Calculated properties

substitutionally Br-doped HfS<sub>2</sub> (P-3m1, 1.04% of S sites, 3.1×10²⁰ cm⁻³) (periodically doped bulk layered solid, neutral dopants, cell held at the pristine r2SCAN+rVV10 size and shape, no spin-orbit interaction) was studied in r2SCAN on r2SCAN+rVV10 geometries (remark: not checked against measurements), where its band velocity relative to the undoped band's (corrected for the array's band folding, at the Fermi surface) equals 0.97, its spectral weight kept by the unfolded band (at the Fermi surface) equals 80 %, its share of the band on Br (at the Fermi surface) equals 0.2 % and its share of the band on the replaced atom before doping (at the Fermi surface) equals 0.2 %.

Within optB86b-vdW on r2SCAN geometries, dissolved Fe in Ni2Si in Pnma (rich limits set by the pure elements or spontaneous vacancies, ignoring other compounds) (remark: not checked against measurements) is found to have an equilibrium activation energy of diffusion as an interstitial, from its most stable site (Ni-rich) of 3.87 eV and an equilibrium activation energy of diffusion as an interstitial, from its most stable site (Si-rich) of 4.34 eV.

the decomposition step of surface-bound cyclic CH(O)CHCH<sub>2</sub>CH<sub>2</sub>CHCH to cyclic CH(O)CHCHCH<sub>2</sub>CHCH plus adsorbed H on Ir(100) was studied in harmonic transition-state theory on r2SCAN+rVV10//rev-vdW-DF2 (remark: the same calculation in rev-vdW-DF2 missed its lab check on barriers), where its log10 of the forward rate constant in s⁻¹ (200 °C) equals 10.0, its log10 of the forward rate constant in s⁻¹ (300 °C) equals 10.4, its log10 of the forward rate constant in s⁻¹ (400 °C) equals 10.8 and its log10 of the backward rate constant in s⁻¹ (300 °C, per site at unit coverages) equals 3.5.

Within r2SCAN on HSE06 geometries, a Tc dopant on a Sn site in tetragonal rutile SnO<sub>2</sub> (charge +2, spin 1/2, about D2h symmetry, nucleus: O with 3 Sn at 2.04 to 2.10 Å, 3.78 Å from the atom with the most spin, mean of 4 alike) (remark: in a test radical the isotropic part was over 25% off the all-electron value) is found to have an isotropic ¹⁷O hyperfine coupling a of -8.22 MHz and an axial ¹⁷O hyperfine coupling b (A∥ = a + 2b) of -2.10 MHz.

the reaction Ru(MeCp)2* → Ru(MeCp)* + (MeCp)* on Ru(0001) precovered with 10.1 H per nm² (cell cross-section 1.59 nm^2) was studied in optB88-vdW//rev-vdW-DF2 (remark: the same calculation in rev-vdW-DF2 missed its lab check on clean surfaces' barriers; the search may have missed a lower arrangement of the layer; the clean surface was searched harder than the layer; DFT didn't follow the whole path; the clean surface's value is doubtful), where its energy of the transition state less that on the clean surface, both relative to the gas equals 0.36 eV.

Within r²SCAN, a defect pair of a Ta dopant on a Hf site and H in an interstitial position in ordered Hf<sub>0.5</sub>Zr<sub>0.5</sub>O<sub>2</sub> in Pc, no. 7 (spin state with total moment 1 μB for defect charge -1 and 0 μB for defect charge -2, metastable form of the defect at charge -2) (remark: such values missed their lab check) is found to have a relaxation energy (charge -1, from the geometry of charge -2) of 1.17 eV, a Huang Rhys factor (charge -1, from the geometry of charge -2) of 50, an effective phonon energy (charge -1, along the -1/-2 configuration coordinate) of 19 meV and an effective phonon energy (charge -2, along the -1/-2 configuration coordinate) of 21 meV.

Within r2SCAN+rVV10, the reaction La-O + H2 → La-H + H-O of one molecule with one La-O bond in LaAlO<sub>3</sub> with an amorphous structure (reacting bond 2.22 Å, picked for a low product, attacked La CN(O) = 6, leaving O CN(La) = 3, angles to the bond 118°/127°, in the product) (remark: a learned potential made the glass; the attacked bond doesn't fully break) is found to have a distance from the attacked La to the leaving O of 2.42 Å, a distance from the attacked La to the molecule's attacking H of 2.38 Å, a distance from the molecule's attacking H to the transferred H of 2.87 Å and a distance from the leaving O to the transferred H of 1.00 Å.

A Si atom (bonded to 2 H and 2 Cl) of intact adsorbed SiH2Cl2 on bare amorphous Al2O3 (coverage 0.90 per nm²) was studied in PBEsol ΔSCF on r2SCAN+rVV10 geometries (remark: its lab check passed, but had no case like this; one small patch, and a learned potential made the glass; at best metastable, as a reacted form is lower), where its core-level Si 2p3/2 binding energy (from the vacuum level of the adsorbate-free surface, calibrated to one measured line) equals 108.59 eV.

Within G0W0@ωB97X-D3(BJ)//ωB97X-D3(BJ), gaseous TaO(OH)2 (name: dihydroxooxotantalum) (remark: not checked against measurements) is found to have a binding energy of occupied level 1 (counted from the highest, with levels of like energy grouped) of 8.2 eV, a binding energy of occupied level 2 (counted from the highest, with levels of like energy grouped) of 11.7 eV, a binding energy of occupied level 3 (counted from the highest, with levels of like energy grouped) of 11.8 eV, a binding energy of occupied level 4 (counted from the highest, with levels of like energy grouped) of 12.5 eV, a binding energy of occupied level 5 (counted from the highest, with levels of like energy grouped) of 12.8 eV and a binding energy of occupied level 6 (counted from the highest, with levels of like energy grouped) of 13.1 eV.

Within r2SCAN+rVV10, the etch step *Ru + *Br → RuBr(g) (the Ru is an adatom, and takes Br from the terrace) on RuAl(110) with 1.0 Br per square nanometre adsorbed on its terrace (1.00 nm^2 surface supercell) (remark: not checked against measurements; its electronic state is in doubt; r2SCAN+rVV10's magnetism here may be an artefact) is found to have a reverse barrier (from the adsorbed products) of 0.22 eV.

Within PBEsol on r2SCAN geometries, Pd diffusion by exchange with a vacancy in VN in P-6m2, no. 187 (substituting for N, as a complex with a vacant N site) (remark: not checked against measurements; the host rearranges differently round the pair and the lone vacancy) is found to have a solute-vacancy binding energy (positive if they attract) of 1.04 eV.

Within r2SCAN+rVV10, a 4-atom Ti cluster on bare Si(100), with buckled dimers (p(2×2)) (lowest form found, unreacted with the surface) (remark: this method missed its lab check; may include a change of the surface itself; an atom lies within the surface; the intact adatom is only metastable; a much lower form may have been missed; rests on an intact structure that is metastable against reacting with the surface; the flat form isn't level) is found to have an energy to detach one atom as an isolated adatom of 0.42 eV.